vdW-DF-C09 gives Cu2PtNi (Pmmm) (on the lattice of Ru2PtNi) a net magnetization of 0.05 μB/atom. AM05 predicts that TaVIr2O8 (Immm) has a net magnetization of 0.08 μB/atom. LAK gives LiLu₂RuO₆ (P2₁/c) a net magnetization of 0.30 μB/atom. optB86b-vdW gives ε-triiron nitride a net magnetization of 1.47 μB/atom. In the lab, Fe3N (P6322) shows a saturation moment per atom of 1.5 μB (ε). mBEEF gives CrMn₂Si (Fm3̄m) (in the WMn₂Si lattice) (remark: doubtful) a net magnetization of 0.64 μB/atom. r2SCAN gives manganese telluride (I4̄m2) a net magnetization of 0.00 μB/atom. HISS predicts that Gd3ScO (Pm-3m) (-2.4% biaxial strain in the (001) plane) (remark: not the ground state) has a net magnetization of 4.96 μB/atom. PBEsol+SOC predicts that ZnFeP2O7 (P1) has a net magnetization of 0.36 μB/atom. rev-vdW-DF2 predicts that TiCo2Al2 (I4/mmm) has a net magnetization of 0.51 μB/atom. HSEsol gives BaCrF₆ (R3̄m) a net magnetization of 0.25 μB/atom. HSE06 predicts that Ti₂CuPdAl₂ (C2/m) (in the Zr₂CuPdAl₂ lattice) has a net magnetization of 0.56 μB/atom. PBEsol predicts that VPd₂Pt (P4/mmm) ((100) biaxial strain, ε = -0.8%) has a net magnetization of 0.30 μB/atom. PBEsol gives MnZnO₂ (P4̄m2) a net magnetization of 1.24 μB/atom. r²SCAN+SOC predicts that FeAuNi (I4mm) has a net magnetization of 1.26 μB/atom. LDA predicts that Mn₃Ge (I4/mmm) ((100) biaxial strain, ε = -1%) (remark: not the ground state) has a net magnetization of 1.05 μB/atom. In the lab, unstrained Mn3Ge (D0_22, I4/mmm) shows a saturation moment per atom of 0.23 μB (298 K, composition Mn3.4Ge). vdW-DF2 predicts that V₂TiWS₈ (Pmm2) has a net magnetization of 0.13 μB/atom. r²SCANh predicts that AgMnInTe3 (P1) (+1.5% biaxial strain in the (100) plane) has a net magnetization of 0.00 μB/atom. LDA predicts that Ta2SnVS8 (Pmm2) (remark: doubtful) has a net magnetization of 0.09 μB/atom. PBEsol predicts that BaCe₂Se₃ (P3̄m1) has a net magnetization of 0.33 μB/atom. WC gives γ′-trinickel aluminide (Pm3̄m) ([001] axis strained by +2%, remaining dimensions unchanged) a net magnetization of 0.11 μB/atom. In experiments on unstrained Ni3Al (Pm-3m), the saturation moment per atom is 0.0563 μB (magnetization measurement). LDA gives CaMnF₆ (R3̄) (-4.5% strain applied along the [0001] axis) a net magnetization of 0.38 μB/atom. rSCAN gives Ba₂RuTlO₆ (Fm3̄m) (remark: not the ground state) a net magnetization of 0.30 μB/atom. r2SCAN predicts that Fe₅Pt (Cmmm) has a net magnetization of 2.45 μB/atom. HISS predicts that CsErTe₂ (R3̄m) (remark: not the ground state) has a net magnetization of 0.75 μB/atom.